DFT results

We ran G₀W₀@HSE06, with spin-orbit coupling where it matters, at 300 K on beta-InSe (start: HSE06, carriers: holes) and found that its density-of-states mass of the holes by G0W0 is 0.60 mₑ.
We ran G₀W₀@r2SCAN, with spin-orbit coupling where it matters, at 300 K on ordered Mg0.25Cd0.25Zn0.5BeTe2 [P-4] (start: r²SCAN, carriers: holes) and found that its density-of-states mass of the holes by G0W0 is 0.87 mₑ.
When AgBeAlTe3 [Cc] (start: r²SCAN, carriers: holes) is calculated with G₀W₀@r2SCAN, with spin-orbit coupling where it matters, at 300 K, the density-of-states mass of the holes by G0W0 is 0.68 mₑ.
We ran G₀W₀@r2SCAN, with spin-orbit coupling where it matters, at 300 K on SrHfN2 [P4/nmm] (start: r²SCAN, carriers: holes) and found that its density-of-states mass of the holes by G0W0 is 0.89 mₑ.